First-principles data

| Formula | Symmetry | System | Theory | Remark | Result |
|---|---|---|---|---|---|
| reaction Ti(CH3)2Cp2* → Ti(CH3)Cp2* + CH3* on Si-terminated C54-TiSi2(111) precovered with 17.6 Ti per nm² | - | in-plane cell area 1.82 nm² | r2SCAN+rVV10//rev-vdW-DF2 | the same calculation in rev-vdW-DF2 missed its lab check on clean surfaces' barriers; the program warned about an electronic state; a lower path, on which other bonds change too, may exist; only an estimate, as no saddle converged | apparent activation energy relative to the gas-phase reactant -2.60 eV |
| 4H-SiC | - | fluorine–magnesium complex (F$_{i}$–Mg$_{Si}$), 4H polytype, charge 0, spin 1/2, on the quasi-cubic site of Si, about Cs symmetry, nucleus: C with 3 Si at 1.81 to 1.83 Å and 1 Mg at 2.02 Å, 3.61 Å from the atom with the most spin, mean of 2 alike | HSE06 hybrid DFT | - | carbon-13 contact hyperfine coupling 3.29 MHz; b(¹³C) (where A∥ = a + 2b) 3.87 MHz; integrated spin magnetization in the atom's Voronoi volume 0.034 electrons; atomic s spin population ρ$_s$ (PAW sphere) 0.002 electrons; atomic p spin population ρ$_p$ (PAW sphere) 0.021 electrons |
| SiH$_2$I$_2$ on CO-covered, Si-terminated NiSi$_2$(111) (CO coverage 7.8 nm⁻²) | - | in-plane cell area 1.15 nm² | r2SCAN+rVV10//rev-vdW-DF2 | the same calculation in rev-vdW-DF2 missed its lab check on clean surfaces; the surface itself rearranges; the layer rearranges into a lower form than its reference; the layer has a lower arrangement that the search missed; the layer is metastable | adsorption energy (negative values indicate binding) -0.51 eV; change in adsorption energy relative to the clean surface (positive = weaker binding) 0.03 eV |
| SiH2Cl2 adsorbed on bare TaC(100) | - | coverage 0.78 per nm², intact | rev-vdW-DF2 | the same calculation in r2SCAN+rVV10 missed its lab check; at best metastable, as a reacted form is lower in r2SCAN+rVV10 | E$_{ads}$ (negative for stable adsorption) -1.64 eV |
| diamond (C) | - | selenium on a lattice site, charge -1, spin 1/2, about Cs symmetry, nucleus: Se with 4 C at 1.84 to 1.87 Å, part of the defect and with the most spin | r2SCAN on HSE06 geometries | this charge is never the stable one; probably depends on the cell's size | integrated spin magnetization in the atom's Voronoi volume 0.192 electrons |
| monoclinic ZrO$_2$ | P2$_1$/c | zirconium-site gold, total spin moment of 1 μB in the 0 charge state and 0 μB in the -1 charge state | HISS | one charge is never the lowest (negative U); the host also self-traps holes; from an extrapolated curve; such barriers missed their lab check, and real ones can be far lower | classical barrier to hole trapping by the defect in charge state -1, from configuration-coordinate curves 0.01 eV |
| an O vacancy near the interface of amorphous SiO2 on amorphous InGaZnO4 (model 2) | - | 0.5 Å into the amorphous InGaZnO4 from interface 2, total charge 0, reaction: the O vacancy + H2 → 2 H on its cations | HSE06 hybrid DFT | one path at one site in one model; not checked against measurements | forward reaction barrier 1.22 eV; reverse barrier 2.15 eV; energy change of the reaction (products minus reactants) -0.93 eV |
| ZnO | - | palladium hopping between interstitial positions, path: the lowest for long-range travel, charge 0 | DFT (PBEsol) | not checked against measurements | activation barrier for hopping 0.91 eV |